DFT results

We ran HSE06 on the (001) surface of Rh2Ni3 (Immm) (12.8 Å film) and found that its net moment is 1.07 μB/atom.
When the (100) surface plane of SrCrMn2F8 (#65) (10.5 Å film) is calculated with PBEsol (remark: not the ground state), the net moment is 1.17 μB/atom.
We ran PBEsol on the (11-20) surface plane of Co2NiCu3 (#156) (7.4 Å film) and found that its net moment is 0.66 μB/atom.
When a two-dimensional crystal of Hf2VTe6 (#12) (1 layer) is calculated with PBEsol, the net moment is 0.18 μB/atom.
We ran r2SCAN+rVV10 on a sheet of Fe2Te (P-3m1) (2 layers) and found that its net moment is 1.94 μB/atom.
We ran PBEsol on the (010) surface plane of Co3Si (#63) (7.3 Å film) and found that its net moment is 0.85 μB/atom.
We ran PBEsol on a (110) thin film of La3PdZn (about 10 Å thick (on the ordered crystal's own axes), with Nd for the outermost La) and found that its net moment is 0.43 μB/atom.
When MnC2O6 (#148) is calculated with rVV10, the net moment is 0.33 μB/atom.
We ran r2SCAN+D3(BJ) on a sheet of VTeSe4 (C2/m) (4 layers) and found that its net moment is 0.18 μB/atom.
When LaPt2Ni3 (#191) is calculated with PBEsol, the net moment is 0.13 μB/atom.
We ran r2SCAN on Co2Ag (P-3m1) and found that its net moment is 1.23 μB/atom.
We ran HSE06 on La2Fe3 (P-3m1) and found that its net moment is 1.05 μB/atom.